DFT results

B3AlAsSb3 [P3m1] | HSE06 | density of states within about 0.2 eV of the Fermi level: 0.110 states/eV per atom | shear modulus (Hill average): 59.54 GPa | Young's modulus (Hill average): 146.3 GPa | elastic constant C11: 162.3 GPa | elastic constant C12: 47.91 GPa | elastic constant C13: 37.74 GPa
ZrAgAl2 [P4/mmm] | HISS | density of states within about 0.2 eV of the Fermi level: 0.278 states/eV per atom | mean Fermi velocity: 7.654 10⁵ m/s
Hf6CNO [P312], uniaxially strained by -4.5% along [1-100] | r²SCAN+SOC | density of states within about 0.2 eV of the Fermi level: 0.622 states/eV per atom
TiVP [Pmmn] | MS-B86bl | density of states within about 0.2 eV of the Fermi level: 0.579 states/eV per atom
HfMoSi [Fmmm] | LDA | density of states within about 0.2 eV of the Fermi level: 0.734 states/eV per atom
Pd2AuZn3 [P4/mmm], biaxial ε∥ = +0.5%, (001) plane | PBEsol | density of states within about 0.2 eV of the Fermi level: 0.287 states/eV per atom | energy relative to the unstrained cell: 0.275 meV/atom | mean in-plane stress, positive in tension: 0.264 GPa
CaYB2O6 [R-3] | HSE06 (remark: doubtful: the average over energy may be far from the value at the Fermi level itself, and can even change the other way) | density of states within about 0.2 eV of the Fermi level: 0.535 states/eV per atom
VGeO4 [I-4], uniaxially strained by -3% along [001] | PBEsol | density of states within about 0.2 eV of the Fermi level: 0.470 states/eV per atom | spin polarisation near the Fermi level: 99.97 % | largest spin moment on one atom: 0.738 μB | energy relative to the unstrained cell: 1.925 meV/atom | uniaxial stress, positive in tension: -0.961 GPa